unsupported (011) nanosheet comprising 8 cationic layers of orthorhombic Pca21-HfO2, polar axis [001], 37 Å² surface cell with 1 × (N substituted for O on the P+ surface, H⁺ adsorbed on the P− surface) by PBEsol on r²SCAN+rVV10 geometries (remark: not checked against measurements) → surface energy (mean of both faces, relative to the crystal and free NH3 and H2O at 0 K) 1.80 J/m2, energy relative to the bulk monoclinic (P21/c) phase and free NH3 and H2O at 0 K 581.8 meV per cation, energy of the crystal that it was cut from relative to the bulk monoclinic (P21/c) phase 60.0 meV per cation
T-phase (P42/nmc) ZrO2 (112) film with 6 layers of metal ions and vacuum on both sides, indices based on a 3.6 × 3.6 × 5.2 Å unit cell, bare surfaces, symmetry preserved by r²SCAN+rVV10 (remark: not checked against measurements; keeps its phase only while its symmetry is held) → surface energy (mean of both faces) 1.92 J/m2, energy relative to the bulk monoclinic (P21/c) phase 799.3 meV per cation, energy above the lowest structure found for this film 43 meV per cation, magnitude of the difference between its faces' vacuum levels 0.00 eV
T-phase (P42/nmc) Hf0.5Zr0.5O2 (001) film with 6 layers of metal ions and vacuum on both sides, orientation given in the axes of a 3.6 × 3.6 × 5.2 Å cell, Hf planes alternating with Zr planes, 2 H2O per surface, in-plane cell area 26 Å² by r²SCAN on r²SCAN+rVV10 geometries (remark: the same calculation in r2SCAN+rVV10 missed its lab check; it may have no barrier to the lower form; only metastable) → surface energy (mean of both faces, relative to the crystal and free H2O at 0 K) -0.18 J/m2, energy change from the bare film (per H2O taken up, negative if favorable) -1.286 eV